Relaxed structures from a DFT study of a free-standing (111) film of 6 cation layers cut from polar orthorhombic (Pca21) Hf0.5Zr0.5O2; polar axis c, Hf and Zr in alternate planes, 1×2 cell, with 2 × (OH⁻ added on the positive face and H⁺ added on the negative face), doped with 2 La for Hf and 1 O vacancy per 91 Å² cell

They can include metastable forms, forms that only their symmetry keeps from distorting, and reference structures, such as a clean host or a free molecule. Many lattices were held, and may come from another functional. Learned potentials proposed many of the starting structures, and made any amorphous part.

A film (4 H, 22 Hf, 2 La, 97 O and 24 Zr atoms), relaxed in r2SCAN+rVV10:
149
Lattice="7.1419 0 0 7.0829 12.7104 0 0 0 33.1" pbc="T T F"
H 5.761 4.89 7.016
H 0.943 0.149 7.125
O 5.654 4.47 7.874
O 8.14 12.705 8.067
O 8.741 5.397 8.237
O 3.358 2.693 8.307
O 4.198 6.678 8.324
O 6.909 9.112 8.305
O 12.337 11.834 8.298
O 10.784 9.209 8.663
O 7.284 2.602 8.848
La 8.93 7.745 8.927
La 5.299 1.483 8.963
Zr 3.562 4.836 8.992
Zr 6.983 11.083 9.12
Zr 5.354 8.069 9.194
Zr 1.905 1.766 9.317
Hf 7.251 4.615 9.356
Hf 10.903 10.994 9.54
O 6.871 6.626 9.789
O 3.349 0.271 9.89
O 8.821 10.671 9.988
O 9.174 3.709 10.212
O 5.117 4.39 10.248
O 12.666 10.074 10.246
O 13.775 12.702 10.425
O 9.98 6.311 10.522
O 4.633 2.034 11.285
O 5.118 7.776 11.272
O 8.103 8.444 11.254
O 1.631 1.458 11.357
O 7.265 4.624 11.542
O 10.81 10.981 11.628
Zr 7.049 6.802 11.974
Zr 3.513 0.493 12.081
Zr 5.371 3.701 12.179
Zr 8.897 10.041 12.156
Hf 8.851 3.381 12.276
Hf 10.71 6.577 12.342
Hf 12.401 9.667 12.318
Hf 7.203 0.254 12.359
O 6.926 10.85 12.415
O 3.374 4.499 12.531
O 6.974 2.301 12.871
O 10.504 8.645 12.859
O 5.481 5.777 13.018
O 8.992 12.121 13.009
O 5.216 0.157 13.142
O 8.706 6.54 13.148
O 6.39 8.354 13.441
O 2.858 2.027 13.463
O 8.157 4.084 14.189
O 11.743 10.411 14.194
O 5.172 3.42 14.302
O 8.709 9.778 14.262
O 7.278 0.286 14.6
O 10.806 6.645 14.596
Zr 7.042 2.467 15.018
Zr 10.577 8.807 15.01
Zr 8.927 5.715 15.106
Zr 12.486 12.065 15.117
Hf 5.236 5.361 15.187
Hf 8.785 11.709 15.19
O 3.384 0.14 15.314
Hf 3.605 2.26 15.325
Hf 7.133 8.6 15.313
O 6.91 6.505 15.359
O 3.378 4.304 15.825
O 6.93 10.652 15.822
O 5.46 1.415 15.992
O 8.993 7.783 15.985
O 1.607 2.209 16.114
O 5.143 8.559 16.108
O 6.415 4.046 16.39
O 9.959 10.396 16.377
O 4.619 6.073 17.129
O 8.172 12.423 17.126
O 8.72 5.449 17.223
O 12.263 11.797 17.222
O 3.677 2.288 17.55
O 7.214 8.644 17.546
Zr 3.455 4.475 17.964
Zr 6.999 10.823 17.964
Hf 5.253 1.009 18.139
Zr 1.794 1.372 18.063
Hf 8.79 7.366 18.136
Zr 5.334 7.725 18.061
O 6.93 2.156 18.275
Hf 7.15 4.266 18.257
O 10.469 8.512 18.27
Hf 10.691 10.617 18.254
O 6.934 6.312 18.776
O 10.478 12.665 18.774
O 9.005 3.449 18.941
O 12.545 9.803 18.939
O 8.702 10.55 19.048
O 5.159 4.2 19.053
O 10 6.07 19.317
O 13.548 12.422 19.314
O 4.656 1.701 20.081
O 8.195 8.059 20.08
O 1.614 1.126 20.189
O 5.153 7.482 20.188
O 7.22 4.31 20.495
O 10.761 10.664 20.492
Zr 3.465 0.134 20.894
Zr 7.005 6.49 20.895
Zr 5.356 3.36 21.014
Zr 8.897 9.714 21.015
Hf 8.787 3.054 21.135
Hf 12.328 9.409 21.134
O 3.344 4.174 21.22
Hf 3.572 6.304 21.187
O 6.886 10.529 21.217
Hf 7.114 12.659 21.187
O 6.944 1.963 21.737
O 10.485 8.318 21.737
O 5.408 5.467 21.866
O 8.95 11.821 21.865
O 8.732 6.164 21.974
O 12.274 12.517 21.972
O 2.91 1.726 22.281
O 6.45 8.082 22.282
O 11.695 10.104 23.05
O 5.162 3.171 23.11
O 8.154 3.749 23.051
O 8.703 9.526 23.11
O 0.114 0.012 23.45
O 3.655 6.367 23.451
Hf 5.14 5.002 23.943
Zr 8.879 5.487 23.908
Hf 8.682 11.358 23.942
Zr 12.42 11.841 23.907
Zr 7.03 2.119 23.955
Zr 10.571 8.474 23.955
Hf 3.445 2 24.174
O 6.841 6.106 24.222
Hf 6.986 8.355 24.174
O 10.383 12.46 24.222
O 5.292 1.138 24.72
O 3.3 4.138 24.658
O 8.833 7.494 24.721
O 6.841 10.493 24.657
O 1.59 1.829 24.939
O 5.131 8.185 24.939
O 6.255 3.705 25.299
O 9.796 10.06 25.3
H 6.723 4 26.084
H 10.264 10.355 26.083

A film (4 H, 22 Hf, 2 La, 97 O and 24 Zr atoms), relaxed in r2SCAN+rVV10:
149
Lattice="7.1419 0 0 7.0829 12.7104 0 0 0 33.1" pbc="T T F"
H 9.305 11.233 7.018
H 4.485 6.489 7.126
O 9.198 10.811 7.874
O 4.598 6.338 8.069
O 12.282 11.74 8.235
O 0.657 0.31 8.319
O 3.368 2.744 8.303
O 8.798 5.466 8.296
O 6.901 9.036 8.304
O 7.244 2.842 8.657
La 5.389 1.378 8.924
O 10.825 8.944 8.855
La 8.842 7.825 8.961
Zr 7.104 11.179 8.99
Zr 3.443 4.715 9.123
Zr 1.812 1.702 9.19
Zr 5.449 8.109 9.316
Hf 10.793 10.958 9.356
Hf 7.363 4.627 9.538
O 3.33 0.258 9.787
O 6.892 6.613 9.888
O 5.282 4.302 9.985
O 9.124 3.705 10.244
O 12.718 10.053 10.211
O 8.658 10.736 10.248
O 10.231 6.334 10.425
O 13.523 12.656 10.519
O 1.577 1.409 11.27
O 4.563 2.076 11.251
O 8.174 8.378 11.283
O 5.173 7.801 11.355
O 10.807 10.967 11.54
O 7.269 4.613 11.626
Zr 3.507 0.435 11.971
Zr 7.055 6.836 12.077
Zr 5.357 3.673 12.153
Zr 8.912 10.044 12.178
Hf 7.168 0.21 12.341
Hf 8.86 3.299 12.317
Hf 12.393 9.724 12.275
O 3.386 4.482 12.412
Hf 10.745 6.598 12.358
O 6.916 10.843 12.531
O 6.963 2.277 12.858
O 10.516 8.644 12.87
O 5.451 5.754 13.007
O 9.022 12.12 13.017
O 5.164 0.173 13.145
O 8.757 6.5 13.139
O 2.849 1.987 13.438
O 6.4 8.371 13.46
O 8.203 4.043 14.192
O 11.698 10.427 14.188
O 5.168 3.411 14.26
O 8.714 9.763 14.3
O 7.264 0.278 14.595
O 10.819 6.629 14.599
Zr 7.035 2.44 15.01
Zr 10.584 8.811 15.018
Zr 8.944 5.698 15.115
Zr 12.468 12.058 15.104
Hf 5.244 5.342 15.188
Hf 8.778 11.704 15.185
Hf 3.592 2.233 15.31
O 6.925 6.483 15.312
Hf 7.147 8.603 15.322
O 3.368 0.138 15.357
O 3.389 4.285 15.82
O 6.919 10.648 15.823
O 5.451 1.416 15.984
O 9.001 7.758 15.99
O 1.602 2.192 16.106
O 5.149 8.553 16.112
O 6.418 4.03 16.375
O 9.956 10.39 16.388
O 4.631 6.056 17.124
O 8.16 12.416 17.128
O 8.722 5.43 17.22
O 12.261 11.792 17.221
O 3.672 2.277 17.544
O 7.218 8.631 17.548
Zr 3.458 4.456 17.961
Zr 6.996 10.818 17.961
Hf 5.248 0.999 18.135
Zr 1.793 1.358 18.059
Hf 8.794 7.352 18.138
Zr 5.335 7.716 18.061
O 6.928 2.145 18.268
Hf 7.149 4.25 18.253
O 10.471 8.499 18.272
Hf 10.691 10.609 18.255
O 6.937 6.298 18.773
O 10.476 12.655 18.775
O 9.003 3.436 18.937
O 12.546 9.792 18.939
O 5.16 4.183 19.047
O 8.699 10.543 19.051
O 10.007 6.055 19.312
O 13.542 12.413 19.315
O 4.654 1.691 20.078
O 8.198 8.044 20.079
O 1.611 1.115 20.186
O 5.155 7.47 20.187
O 7.219 4.297 20.49
O 10.761 10.653 20.494
Zr 3.464 0.122 20.894
Zr 7.006 6.477 20.893
Zr 5.355 3.347 21.013
Zr 8.896 9.704 21.013
Hf 8.786 3.042 21.132
Hf 12.328 9.397 21.133
O 3.344 4.162 21.215
Hf 3.572 6.292 21.185
O 6.885 10.518 21.218
Hf 7.113 12.647 21.185
O 6.943 1.951 21.735
O 10.486 8.306 21.735
O 5.408 5.454 21.864
O 8.949 11.811 21.865
O 8.733 6.15 21.97
O 12.273 12.507 21.972
O 2.909 1.716 22.28
O 6.452 8.07 22.28
O 8.154 3.737 23.048
O 11.696 10.092 23.049
O 5.162 3.159 23.109
O 8.704 9.515 23.109
O 0.114 0 23.45
O 3.656 6.355 23.448
Hf 5.141 4.991 23.941
Zr 8.88 5.474 23.906
Hf 8.682 11.346 23.941
Zr 12.421 11.83 23.907
Zr 7.03 2.107 23.953
Zr 10.572 8.462 23.952
Hf 3.445 1.988 24.173
O 6.842 6.094 24.218
Hf 6.987 8.343 24.172
O 10.383 12.45 24.218
O 5.292 1.127 24.719
O 3.301 4.127 24.657
O 8.834 7.482 24.718
O 6.842 10.482 24.657
O 1.59 1.818 24.938
O 5.132 8.172 24.937
O 6.257 3.694 25.298
O 9.799 10.049 25.298
H 6.724 3.988 26.082
H 10.266 10.342 26.082

A film (4 H, 22 Hf, 2 La, 97 O and 24 Zr atoms), relaxed in r2SCAN+rVV10:
149
Lattice="7.1419 0 0 7.0829 12.7104 0 0 0 32.9" pbc="T T F"
H 12.089 11.535 6.986
H 9.137 11.691 7.198
O 9.279 10.873 7.689
O 12.23 11.74 7.915
O 3.412 2.757 8.131
O 8.793 5.438 8.095
O 4.485 6.444 8.128
O 0.698 0.277 8.182
O 6.905 9.078 8.159
O 7.305 2.851 8.453
La 8.842 7.762 8.69
O 10.737 8.987 8.839
La 5.397 1.566 8.865
Zr 3.514 4.855 8.903
Zr 7.16 11.164 8.923
Zr 1.861 1.744 9.019
Zr 5.395 8.042 9.074
Hf 10.719 10.956 9.304
Hf 7.414 4.627 9.374
O 3.392 0.279 9.631
O 6.918 6.615 9.704
O 5.329 4.211 9.809
O 12.675 10.142 10.015
O 9.151 3.692 10.078
O 8.697 10.83 10.137
O 10.058 6.297 10.335
O 13.479 12.656 10.334
O 1.573 1.392 11.093
O 4.549 2.088 11.134
O 5.15 7.793 11.137
O 8.139 8.441 11.091
O 10.787 10.965 11.436
O 7.289 4.635 11.468
Zr 3.497 0.445 11.84
Zr 7.065 6.854 11.872
Zr 5.373 3.702 11.998
Hf 8.87 3.307 12.133
Hf 12.393 9.715 12.083
Zr 8.902 10.022 12.067
Hf 7.163 0.213 12.17
Hf 10.725 6.6 12.193
O 3.394 4.485 12.285
O 6.905 10.85 12.351
O 6.966 2.285 12.677
O 10.518 8.643 12.71
O 5.46 5.771 12.83
O 9.005 12.124 12.868
O 5.164 0.179 12.985
O 8.739 6.543 12.995
O 2.83 1.984 13.283
O 6.397 8.377 13.277
O 8.198 4.053 14.021
O 11.712 10.421 14.018
O 5.174 3.413 14.097
O 8.712 9.769 14.147
O 7.259 0.284 14.421
O 10.818 6.632 14.434
Zr 7.04 2.447 14.836
Zr 8.938 5.703 14.945
Zr 10.591 8.812 14.858
Zr 12.469 12.055 14.939
Hf 5.243 5.348 15.019
Hf 8.776 11.718 15.03
Hf 3.596 2.239 15.146
O 3.372 0.142 15.192
O 6.917 6.492 15.159
Hf 7.139 8.6 15.151
O 3.39 4.29 15.653
O 6.92 10.651 15.659
O 5.455 1.42 15.819
O 8.999 7.767 15.825
O 1.602 2.196 15.94
O 5.151 8.555 15.947
O 6.421 4.034 16.208
O 9.963 10.398 16.221
O 4.631 6.062 16.957
O 8.156 12.425 16.962
O 8.722 5.437 17.053
O 12.263 11.796 17.056
O 3.674 2.283 17.376
O 7.216 8.636 17.381
Zr 3.458 4.464 17.792
Zr 6.995 10.821 17.795
Zr 1.794 1.367 17.895
Zr 5.337 7.717 17.899
Hf 5.251 1.005 17.966
Hf 8.794 7.359 17.969
O 6.929 2.151 18.106
Hf 7.15 4.256 18.084
O 10.473 8.505 18.104
Hf 10.693 10.615 18.09
O 6.938 6.303 18.608
O 10.475 12.661 18.607
O 9.005 3.442 18.769
O 12.546 9.796 18.773
O 5.161 4.191 18.879
O 8.701 10.548 18.882
O 10.008 6.062 19.144
O 13.542 12.418 19.149
O 4.652 1.698 19.91
O 8.197 8.051 19.912
O 1.612 1.122 20.02
O 5.156 7.476 20.021
O 7.221 4.303 20.324
O 10.762 10.66 20.328
Zr 3.465 0.13 20.728
Zr 7.008 6.483 20.728
Zr 5.356 3.353 20.843
Zr 8.897 9.709 20.844
Hf 8.787 3.048 20.965
O 3.344 4.168 21.047
Hf 3.573 6.298 21.017
Hf 12.329 9.403 20.967
Hf 7.114 12.654 21.018
O 6.886 10.524 21.05
O 6.944 1.958 21.568
O 10.486 8.312 21.567
O 5.409 5.46 21.695
O 8.949 11.816 21.696
O 8.734 6.156 21.803
O 12.274 12.514 21.805
O 2.909 1.721 22.113
O 6.451 8.076 22.113
O 5.162 3.165 22.94
O 8.155 3.743 22.881
O 8.704 9.52 22.94
O 11.696 10.098 22.882
O 0.115 0.007 23.282
O 3.657 6.361 23.281
Zr 8.881 5.48 23.737
Zr 12.422 11.836 23.737
Zr 7.031 2.113 23.787
Hf 5.141 4.996 23.772
Zr 10.573 8.468 23.787
Hf 8.683 11.351 23.772
Hf 3.445 1.994 24.005
O 6.843 6.099 24.049
Hf 6.987 8.35 24.005
O 10.384 12.454 24.05
O 3.301 4.132 24.489
O 8.834 7.488 24.55
O 6.843 10.487 24.489
O 5.292 1.133 24.55
O 1.591 1.824 24.772
O 5.132 8.178 24.772
O 6.255 3.699 25.131
O 9.797 10.054 25.131
H 6.723 3.996 25.914
H 10.265 10.351 25.914
